DFT results

Crystal, System, Theory, Remark, Result
Ag solute at the Σ5(310)[001] STGB in bcc Mo, one solute atom per 0.78 nm², r2SCAN meta-GGA, only its sign was checked against measurements, "change in ideal work of separation per segregant atom, Rice-Wang thermodynamic model, segregant at its most favourable site on either fracture surface (negative if embrittling) -1.80 eV; ΔW_sep (solute at its lowest-energy fracture-surface site) -0.37 J m-2"
O segregated at the Σ7 (321)[-111] symmetric tilt grain boundary in fcc Cu, one solute atom per 0.96 nm², RPBE, only its sign in r2SCAN was checked against measurements, "change in ideal work of separation per segregant atom, Rice-Wang thermodynamic model, segregant at its most favourable site on either fracture surface (negative if embrittling) -1.21 eV"
N segregant at the coincidence interface between Mo(110) and β-Si3N4(0001), "one solute atom per 1.05 nm², matched at 15:2 surface cells, rotated by 19.5°, Si3N4 strained by 3.6% and 1.5%", DFT (PBEsol), "the same calculation in r2SCAN missed its lab check; an idealized interface, with no sites tried inside the Si3N4; the fracture surfaces are metastable", "change in ideal work of separation per segregant atom, Rice-Wang thermodynamic model, segregant on the Mo fracture surface (negative if embrittling) -0.63 eV"
"Al at the [1-210](20-21) STGB in hcp Ru (tilt axis [1-210], boundary plane (20-21))", one solute atom per 0.72 nm², RPBE, only its sign in r2SCAN was checked against measurements, "change in ideal work of separation per segregant atom, Rice-Wang thermodynamic model, segregant at its most favourable site on either fracture surface (negative if embrittling) -0.48 eV"